First-principles data

Task: estimate the LAK on r²SCAN geometries result for a Ga atom (neighbours O at 1.81, 1.87, 1.90 and 1.97 Å; H at 1.78 Å; nearest metal Ga at 2.66 Å; 1.78 Å from the defect) at an O vacancy holding one H (charge 0; as H on metal; the missing O was bonded to 3 Ga; nearest metals Ga at 1.6 Å, Ga at 1.7 Å, Ga at 2.3 Å, Ga at 3.3 Å and Ga at 3.4 Å) in amorphous Ga-Zn-O with Ga:Zn = 5:1 (remark: not checked against measurements; a learned potential made the glass; the isotropic part lacks core polarization; this form is never the stable one in HSE06).
Answer: isotropic ⁶⁹Ga hyperfine interaction A_iso 247 MHz, gallium-69 principal hyperfine value of least magnitude 221 MHz, principal ⁶⁹Ga HFCC (middle in magnitude) 224 MHz and largest-magnitude principal component of the gallium-69 hyperfine interaction 296 MHz

Task: estimate the r²SCAN result for a Ga atom (neighbours O at 1.82, 1.84, 1.87 and 1.90 Å; nearest metal Zn at 2.77 Å; 4.67 Å from the defect) at an O vacancy holding one H (charge 0; as H on metal; the missing O was bonded to 1 Ga and 2 Zn; nearest metals Zn at 1.6 Å, Ga at 1.9 Å, Zn at 1.9 Å, Zn at 3.1 Å and Zn at 3.5 Å) in amorphous Ga-Zn-O with Ga:Zn = 1:5 (remark: not checked against measurements; a learned potential made the glass; it may ionize in a larger cell; this method's Ga and In couplings were 30 to 70% too small in two measured radicals; the isotropic part lacks core polarization; this form is never the stable one in HSE06).
Answer: isotropic ⁶⁹Ga hyperfine interaction A_iso 83.8 MHz, gallium-69 principal hyperfine value of least magnitude 81.1 MHz, principal ⁶⁹Ga HFCC (middle in magnitude) 81.2 MHz and largest-magnitude principal component of the gallium-69 hyperfine interaction 89.2 MHz

Task: estimate the LAK on r²SCAN geometries result for a Ga atom (neighbours O at 1.81, 1.85 and 1.88 Å; H at 1.56 Å; nearest metal Ga at 3.08 Å; 1.56 Å from the defect) at an O vacancy holding one H (charge 0; as H on metal; the missing O was bonded to 3 Ga; nearest metals Ga at 1.9 Å, Ga at 2.1 Å, Ga at 2.3 Å, Ga at 3.1 Å and Ga at 3.1 Å) in Ga2O3 (amorphous) (remark: not checked against measurements; a learned potential made the glass; the isotropic part lacks core polarization; this form is never the stable one in HSE06).
Answer: isotropic ⁶⁹Ga hyperfine interaction A_iso 420 MHz, gallium-69 principal hyperfine value of least magnitude 408 MHz, principal ⁶⁹Ga HFCC (middle in magnitude) 408 MHz and largest-magnitude principal component of the gallium-69 hyperfine interaction 445 MHz

Q: What does LAK on r²SCAN geometries give for a Ga atom (neighbours O at 1.78, 1.85, 1.89 and 1.89 Å; nearest metal In at 3.09 Å; 2.41 Å from the defect) at an O vacancy (charge +1; the missing O was bonded to 1 In and 2 Ga; nearest metals In at 1.4 Å, Ga at 2.0 Å, Ga at 2.4 Å, In at 3.3 Å and Zn at 3.5 Å) in amorphous phase of In-Ga-Zn-O with 2:3:1 cation stoichiometry (remark: not checked against measurements; a learned potential made the glass; the isotropic part lacks core polarization; this form is never the stable one in HSE06)?
A: The isotropic ⁶⁹Ga hyperfine interaction A_iso is -15.7 MHz, the gallium-69 principal hyperfine value of least magnitude is -15.0 MHz, the principal ⁶⁹Ga HFCC (middle in magnitude) is -15.2 MHz and the largest-magnitude principal component of the gallium-69 hyperfine interaction is -17.0 MHz.

Task: estimate the r²SCAN result for a Ga atom (neighbours O at 1.82, 1.85, 1.85 and 1.90 Å; nearest metal Zn at 2.89 Å; 4.85 Å from the defect) at an O vacancy with one H 3.0 Å away (charge 0; as H on metal; the missing O was bonded to 2 In and 2 Zn; the metals nearest to the vacant site are In at 1.8 Å, Zn at 2.1 Å, Zn at 2.1 Å, Zn at 2.5 Å and Zn at 3.4 Å) in amorphous In-Ga-Zn oxide (In:Ga:Zn = 2:1:3) (remark: not checked against measurements; a learned potential made the glass; the structure isn't a minimum in HSE06; this method's Ga and In couplings were 30 to 70% too small in two measured radicals; the isotropic part lacks core polarization; this form is never the stable one in HSE06).
Answer: isotropic ⁶⁹Ga hyperfine interaction A_iso 51.0 MHz, gallium-69 principal hyperfine value of least magnitude 48.8 MHz, principal ⁶⁹Ga HFCC (middle in magnitude) 49.2 MHz and largest-magnitude principal component of the gallium-69 hyperfine interaction 54.8 MHz

Q: What does HSE06 on r²SCAN geometries give for a Ga atom (neighbours O at 1.85, 1.87 and 1.90 Å; nearest metal Zn at 2.78 Å; 1.83 Å from the defect) with the most spin in its sphere at an O vacancy holding one H (charge 0; as H on metal; the missing O was bonded to 1 In, 1 Ga and 1 Zn; nearest metals Zn at 1.7 Å, Ga at 1.8 Å, In at 2.3 Å, Zn at 3.4 Å and Zn at 3.5 Å) in amorphous phase of In-Ga-Zn-O with 5:1:6 cation stoichiometry (remark: not checked against measurements; a learned potential made the glass; it may ionize in a larger cell; this method's Ga and In couplings were 30 to 70% too small in two measured radicals; the isotropic part lacks core polarization; this form is never the stable one in HSE06)?
A: The isotropic ⁶⁹Ga hyperfine interaction A_iso is 1828 MHz, the gallium-69 principal hyperfine value of least magnitude is 1756 MHz, the principal ⁶⁹Ga HFCC (middle in magnitude) is 1758 MHz and the largest-magnitude principal component of the gallium-69 hyperfine interaction is 1969 MHz.